PBEsol predicts that the (041) face of CrB-type TaB has a specific surface energy of 3.86 J/m2.

PBEsol predicts that the (10-12) surface of GdZnAlGe2 (space group P3m1) has a specific surface energy of 0.97 J/m2.

r2SCAN+rVV10 gives the (10-1) face of C11H15BF2 (space group P-1) (remark: perhaps lowered by a distortion) a specific surface energy of 0.14 J/m2.

r2SCAN gives the (110) face of Fe5Co4 (space group I4/mmm) a specific surface energy of 2.60 J/m2.

r2SCAN predicts that the (100) face of Rb2HgSnTe4 (space group I-42m) has a specific surface energy of 0.19 J/m2.

r2SCAN gives the (321) surface of SmMn7O12 (space group Im-3) a specific surface energy of 1.30 J/m2.

r2SCAN predicts that the (110) face of Heusler Cu2TiIn (space group Fm-3m) has a specific surface energy of 1.54 J/m2.

r2SCAN+rVV10 predicts that the (110) surface of CaGdHg2 (space group Fm-3m) has a specific surface energy of 0.98 J/m2.

r2SCAN predicts that the (0001) face of Ni3Ir2 (space group R-3m) has a specific surface energy of 2.10 J/m2.

r2SCAN+rVV10 predicts that the (11-2) face of La3SbN2 (space group P21/m) has a specific surface energy of 0.70 J/m2.

r2SCAN gives the (211) face of Mn2FeB2 (space group P4/mbm) a specific surface energy of 2.70 J/m2.

r2SCAN+U gives the (11-2) face of ZnCrF5 (space group C2/c) a specific surface energy of 0.58 J/m2.

r2SCAN+rVV10 predicts that the (110) face of HgBiAs (space group C2/m) has a specific surface energy of 0.49 J/m2.

LDA gives the (110) face of AuGa (space group Pnma) a specific surface energy of 1.06 J/m2.

r2SCAN predicts that the (10-10) face of Ti3NbIn2N2 (space group P3m1) has a specific surface energy of 1.53 J/m2.

r2SCAN+U predicts that the (210) face of murdochite-type Mg6MnO8 has a specific surface energy of 1.87 J/m2.

r2SCAN predicts that the (31-1) surface of Hf2Ti2C3 (space group C2/m) has a specific surface energy of 1.99 J/m2.

r2SCAN predicts that the (111) surface of Ba3Al2P4 (space group Pnma) has a specific surface energy of 0.66 J/m2.

r2SCAN gives the (11-3) face of Ag3NiF6 (space group P21/c) a specific surface energy of 0.47 J/m2.

r2SCAN gives the (20-25) face of omega-WB2 a specific surface energy of 2.50 J/m2.

r2SCAN gives the (331) surface of ZrPdSn (space group F-43m) (remark: may be polar) a specific surface energy of 1.89 J/m2.

r2SCAN gives the (100) face of Cs2Hg3I8 (space group Cm) a specific surface energy of 0.09 J/m2.

r2SCAN predicts that the (001) face of YReFe11 (space group Imm2) has a specific surface energy of 2.26 J/m2.

r2SCAN+rVV10 predicts that the (102) face of CdS2O3·2H2O (space group P21/c) has a specific surface energy of 0.33 J/m2.